Computed values

isolated neutral Ga–I diatomic system, lowest electronic state found, spin-unrestricted by scalar-relativistic r2SCAN => ⟨S**2⟩ at r = 1.3 Å 0.00, ⟨S**2⟩ at r = 1.4 Å 0.00, ⟨S**2⟩ at r = 1.5 Å 0.00, ⟨S**2⟩ at r = 1.6 Å 0.00, ⟨S**2⟩ at r = 1.8 Å 0.00, ⟨S**2⟩ at r = 2 Å 0.00
cubic AlNi (No. 221), vacancy-mediated Zn diffusion, on Ni's site, paired with a vacancy of Ni by optB86b-vdW on r2SCAN geometries (remark: the same calculation in r2SCAN missed its lab check; an upper bound) => Q at fixed vacancy concentration 2.50 eV
O at the (10-11)[1-210] symmetric tilt grain boundary in hcp Ru, one solute atom per 0.66 nm² by RPBE (remark: only its sign in r2SCAN was checked against measurements) => Rice-Wang ΔW$_{sep}$ per solute, most favorable free-surface site on either side of the fracture (< 0 embrittling) -3.47 eV
gas-phase fragmentation of CoCl$_{2}$(C$_{2}$H$_{4}$)⁺ to Cl⁺ and neutral CoCl(C$_{2}$H$_{4}$) by ωB97M-V//ωB97X-D3(BJ) (remark: not checked against measurements; a ground state's spin is unsure) => dissociation energy (T = 0 K) 6.45 eV
cubic ZnSe (No. 216), substitutional S on the Se site at the (111) intrinsic stacking fault, charge 0 by r2SCAN => Bader charge of S at the site nearest the fault plane -0.97 e, distance between sulfur and its closest atom, for S on the site nearest the fault plane 2.365 angstrom, Bader charge of S far from the fault -0.96 e, shortest bond length of S in the bulk-like region away from the fault 2.362 angstrom, defect relaxation volume away from the fault, in the bulk-like region -6.8 Å³
transfer of the acetylacetonate ligand from adsorbed Al(acac)Cl to the Al/Sc-terminated Al$_{3}$Sc(111) surface to give adsorbed AlCl, acac: acetylacetonate by optB88-vdW//rev-vdW-DF2 (remark: the same calculation in rev-vdW-DF2 missed its lab check; DFT didn't follow the whole path) => forward barrier E$_{a}$,fwd, referenced to the adsorbed reactant 0.69 eV
tetragonal HfSiO$_{4}$ (No. 141), substitutional Bi impurity at the Hf site (Bi$_\text{Hf}$), with the pure elements as reservoirs by HSE06 (remark: a hybrid suits this metal reservoir poorly; not checked against measurements) => ΔH$_{f}$ (E$_{F}$ = E$_{VBM}$ + E$_{g}$/2) 8.23 eV, most stable charge state with the Fermi level at midgap -1 e, ΔE$_{f}$(q = +1) with the Fermi energy at the VBM 7.89 eV, ΔE$_{f}$(q = 0) with the Fermi energy at the VBM 9.77 eV, ΔE$_{f}$(q = -1) with the Fermi energy at the VBM 11.84 eV
bilayer of a-Al$_{2}$O$_{3}$ on top of a-InGaZnO$_{4}$, In atom (bonded to 4 O at 2.08 to 2.29 Å and 1 In at 3.00 Å; 2.0 Å from the defect's centre; 6.0 Å into the amorphous InGaZnO4 from the interface) at an O vacancy (charge 0; 6.4 Å into the amorphous InGaZnO4 from the interface) in a stack by PBEsol ΔSCF on HSE06 geometries (remark: atoms' shifts narrowly missed their lab check; one small model of the interface) => core-level shift (CLS) of In 3d from its mean binding energy inside the pristine (defect-free) amorphous InGaZnO$_{4}$ -0.25 eV, initial-state contribution to the In 3d core-level shift relative to the mean line position inside defect-free amorphous InGaZnO$_{4}$ 0.34 eV, screening contribution to the In 3d binding-energy shift with respect to the average inside the a-InGaZnO$_{4}$ without the defect -0.59 eV
m-ZrO$_{2}$(-111) hydroxylated with 4.5 bridging OH nm⁻², reaction Ru(tmm)(CO)3 → Ru(tmm)(CO)2* + CO (Ru(tmm)(CO)3 = tricarbonyl(trimethylenemethane)ruthenium) at a full inhibitor layer of (dimethylamino)trimethylsilane (bound by SiMe3(NMe2) + H* → SiC3H9* + C2H7N; 3.0 per nm²), 1.33 nm² cell, gas at 10 Pa by transition-state theory on r2SCAN+rVV10 (remark: not checked against measurements; from a constrained structure, not a true saddle; with estimated vibrations) => Arrhenius parameter E$_{a}$ for the rate constant from the adsorbed state at 250 °C 3.93 eV, log₁₀ of the Arrhenius prefactor for the surface reaction starting from the adsorbed state, in s⁻¹, at 250 °C 12.9, log10 of the rate constant from the adsorbed state in s⁻¹ at 250 °C -25.0, log10 of the reactive sticking coefficient at 250 °C -39.3
CH$_{3}$C* → CH$_{2}$C* + H* on Co/Si-terminated CoSi(100) by r2SCAN+rVV10//rev-vdW-DF2 (remark: the same calculation in rev-vdW-DF2 missed its lab check; the slab's lower magnetic state isn't used) => forward barrier E$_{a}$,fwd, referenced to the adsorbed reactant 0.68 eV
SiCl$_{2}$ on α-quartz SiO$_{2}$(0001) with 9.7 geminal silanols per nm², coverage 0.70 per nm², intact by r2SCAN+rVV10 => net charge of the adsorbed species by Bader partitioning 0.03 e, vacuum level shift upon adsorption 0.42 eV
the reaction Hf(NH2)Br* → Hf(NH)Br* + H* on Hf/N-terminated HfN(100) by rev-vdW-DF2 (remark: this method missed its lab check; the program warned about an electronic state; the barrier may be too low, as DFT didn't follow the whole path) => forward barrier E$_{a}$,fwd, referenced to the adsorbed reactant 0.79 eV
orthorhombic TiSi$_{2}$ (No. 70), Br interstitial (Br$_\text{i}$), most stable site, Br takes a site of Si and pushes that atom out, Br next to 5 Ti and 10 Si, host Si displaced off the lattice sites, Br taken from HBr with release of H2 by PBEsol on rescaled r2SCAN geometries (remark: not checked against measurements) => solution energy without ZPE correction 4.39 eV, heat of solution with the ZPE correction calculated in r2SCAN 4.39 eV
amorphous multicomponent oxide with In, Ga and Zn cations in a mole ratio of 10:1:1, O atom (bonded to 4 In at 2.14 to 2.23 Å), defect-free, quenched sample 4 by r2SCAN with semicore states (remark: such values missed their lab check; a learned potential made the glass) => ¹⁷O quadrupole coupling constant (C_Q) 1.34 MHz
pseudomorphic iridium on silver (111) by r2SCAN+rVV10 => ε = (a$_{∥}$ − a$_{0}$)/a$_{0}$, with a$_{0}$ from the film's own fcc (111) 6.3 %
amorphous Ga-Zn mixed oxide with a molar Ga-to-Zn ratio of 1:5, Zn atom (bonded to 5 O at 2.03 to 2.09 Å), defect-free, quenched sample 2 by r2SCAN with semicore states (remark: such values missed their lab check; a learned potential made the glass; the sign means little, as η is near 1) => ⁶⁷Zn quadrupole coupling C_Q (eQV_zz/h) -11.2 MHz